First-principles data

Mo2CoNi2Si4 [P-3m1] | SevenNet-l3i5 (machine-learned potential) | lowest optical phonon at the zone centre (negative if imaginary): 57.12 cm⁻¹
Nb2IrCo3 [P63/mmc] | MACE-MPA-0 (machine-learned potential) | lowest optical phonon at the zone centre (negative if imaginary): 63.13 cm⁻¹
Mg2NbPd3 [P4/mmm] | GGA-PBEsol | lowest optical phonon at the zone centre (negative if imaginary): 83.68 cm⁻¹
InGa2AlSe6 [C2/c] | PET-OMat-S+D3(BJ) (machine-learned potential) | lowest optical phonon at the zone centre (negative if imaginary): -34.99 cm⁻¹
BaCuBiSe3 [P2_1/m] | MACE-MPA-0+D3(BJ) (machine-learned potential) | lowest optical phonon at the zone centre (negative if imaginary): 33.71 cm⁻¹
Nb6Ru7 [R-3m] | GGA-PBEsol | lowest optical phonon at the zone centre (negative if imaginary): -48.34 cm⁻¹
Ti2MoNi [P4/mmm] | SevenNet-l3i5 (machine-learned potential) | lowest optical phonon at the zone centre (negative if imaginary): 126.0 cm⁻¹
NbNi [P4/mmm] | GGA-PBEsol | lowest optical phonon at the zone centre (negative if imaginary): 186.6 cm⁻¹
Lu2S2Te [Immm] | GGA-PBEsol | lowest optical phonon at the zone centre (negative if imaginary): 34.33 cm⁻¹
KSr2RuO5 [Immm] | MACE-MPA-0 (machine-learned potential) (remark: not the ground state) | lowest optical phonon at the zone centre (negative if imaginary): 60.00 cm⁻¹
Fe2Nb2O7 [C2/m] | GGA-PBEsol | lowest optical phonon at the zone centre (negative if imaginary): -113.3 cm⁻¹
Ti2V2W3 [R-3m] | GGA-PBEsol | lowest optical phonon at the zone centre (negative if imaginary): 113.7 cm⁻¹